Computed values

Q: What does DD-PBE0 on HSE06 geometries give for Al on Ga's site next to a vacancy of Ga in wurtzite GaN (space group P63mc) (charge -2, spin 1/2, about C1 symmetry, nucleus: Ga with 4 N at 1.94 to 1.96 Å, 4.74 Å from the atom with the most spin)?
A: The e²qQ/h for ⁶⁹Ga is 3.03 MHz and the atomic spin population (Voronoi partitioning) is 0.003 electrons.